m-hafnium dioxide, Sr_{Hf}-Li_{i} complex, charge -1, atom: Li with 5 O at 1.84 to 2.12 Å and 2 Hf at 2.43 to 2.56 Å, part of the defect
functional: HSE06 ΔSCF on r²SCAN geometries
remark: such values missed their lab check, which had only other elements
core-level Li 1s binding-energy shift (relative to Li on Hf's site at charge -3): 0.48 eV